First-principles data

InCr3VTe8 [R3m], neutral vacancy on the Te sublattice (next to 3 Cr), supercell size: 26 atoms by HSE06 hybrid DFT => net spin magnetization integrated over the cell 22 μ_B, largest on-site spin moment 3.630 μ_B
half-Heusler TaCoSn [F-43m], Mo at the Ta position, substituted fraction x = 1/8 by HSE06 hybrid DFT (remark: doubtful) => net spin magnetization integrated over the cell 0.250 μ_B, largest on-site spin moment 0.210 μ_B